First-principles data

Calculations on Ba7Ti(BO3)6 (R-3) with DFT-HSE06 yield a calculated E_g of 4.36 eV.
Calculations on Ta2VMn (P4/mmm) with DFT-r2SCAN yield a magnitude of the spin contribution to the vanadium magnetic moment in the presence of SOC of 0.85 μ_B and a magnitude of the spin contribution to the manganese magnetic moment in the presence of SOC of 0.40 μ_B.
Calculations on Sr2Pd6InP (Pmmn) with DFT-r2SCAN yield a formation enthalpy of -0.69 eV per atom.
Calculations on Ca5Sn3F (I4/mcm) with DFT-r2SCAN yield an unscreened plasma frequency of 1.48 eV, a root-mean-square Fermi velocity of 2.00 ×10⁵ m/s, an interconnect figure of merit ρλ of 50.6 ×10⁻¹⁶ Ω m², an ω_p,min of 1.20 eV, a maximum Drude plasma frequency of 1.91 eV and a resistivity × MFP along the best axis of 32.6 ×10⁻¹⁶ Ω m².
With DFT-r2SCAN, we obtain for Y2Pt3 (C2/m) a bare Drude plasma energy of 3.70 eV, a minimum unscreened ħω_p over polarizations of 3.25 eV, an energy of the lowest plasmon mode of 12.43 eV, a solar absorptivity of the opaque material of 44 %, a luminous transmittance of a 10 nm thick film of 26 % and a width of the hyperbolic frequency range of 0.00 eV.
Calculations on AcH(CN2) (Cmcm) with DFT-r2SCAN yield a 6d-projected electron count per Ac site in the occupied bands of 1.3, an occupied Ac 6d band center relative to the valence band maximum of -2.73 eV, a 5f-projected electron count per Ac site in the occupied bands of 0.4, an occupied Ac 5f band center relative to the valence band maximum of -2.49 eV, a 2p-projected electron count per C site in the occupied bands of 1.9 and an occupied C 2p band center relative to the valence band maximum of -4.97 eV.
Calculations on AlSiPo (R-3m) with r²SCAN + spin-orbit coupling yield a valence-band spin splitting of 0.00 meV, an α (VB spin splitting) of 0.00 eV Å, a conduction-band spin splitting of 0.00 meV and a spin-splitting strength α in the conduction band of 0.00 eV Å.
Calculations on Sc2MgSn3 (C2/c) with DFT-r2SCAN yield a colour parameter L* of 82, a CIE 1976 a* coordinate of 0.00, a CIE b* of -1 and a chroma in the CIE L*a*b* colour space of 1.
Calculations on ZrPtSi2 (Cmcm) with DFT-r2SCAN yield a reflectance at 450 nm of 50 %, a reflectance at 550 nm of 54 %, a reflectance at 633 nm of 59 % and a reflectance at 650 nm of 59 %.
Calculations on Ca2Pb3SnTe6 (C2/m) with r²SCAN+rVV10 yield an energy above the ground-state hull of 19 meV/atom, an atomization energy per atom of 3.60 eV per atom, a crystallographic density D_x of 6.61 g/cm³ and an energy of formation including the spin-orbit interaction of -0.861 eV per atom.
Calculations on Ba2RhPd3Sn4 (P-4m2) with DFT-r2SCAN yield an electric field gradient V_zz at Ba of -0.28 ×10²¹ V/m², an EFG asymmetry parameter η at the Ba site of 0.45, a Ba NQCC (absolute value) of 1.58 MHz, a highest ν_NQR(Ba) of 0.817 MHz, an electric field gradient V_zz at Rh of 2.04 ×10²¹ V/m² and an EFG asymmetry parameter η at the Rh site of 0.00.
Calculations on Sc2PtCuGa4 (Amm2) with DFT-r2SCAN yield an absorptive part of the interband relative permittivity at 3 eV of 15 and an absorptive part of the interband relative permittivity at 5 eV of 10.